Computed values

Within DFT-PBE, trigonal Ti3Pb2BaO9 (P3m1, no. 156) (remark: doubtful) is found to have an electron effective mass of 1.44 m_e.
Ag4Zn2Si2S7O (P1) was studied in DFT-r2SCAN, where its electron effective mass equals 0.24 m_e.